Computed values

| Formula | System | Functional | Remark | Work function after adsorption [eV] |
|---|---|---|---|---|
| (111)-oriented TiN with one NH on every N site of the next growth layer | intact adsorbed HfCl4, areal coverage of 1.08 per square nanometer | r²SCAN on r²SCAN+rVV10 geometries | an idealized termination | 5.77 |